First-principles data

formula & system & method & remark & minimum segregation energy over all sites, relative to a substitutional site in bulk MoSi$_2$ (negative if bound) [eV] \\
\hline
Al on the Si site at the coincidence interface between tetragonal MoSi$_2$(110) and Ti-terminated TiN(111) & solute coverage 1 atom per 0.71 nm², 4:9 coincidence cell, 0.1° rotation, TiN strained 0.9% and 0.6% & r2SCAN & not checked against measurements; an idealized interface, with no sites tried inside the TiN & 0.03 \\